DFT results

## TiSnPb2O6 (No. 123), under 3 GPa pressure
PBEsol results
cell length a: 3.988 Å
unit-cell parameter c: 7.925 Å
density: 8.920 g/cm³
average distance from each atom to its closest neighbor: 2.121 Å
mean Sn-site bond distance (CN = 6): 2.014 Å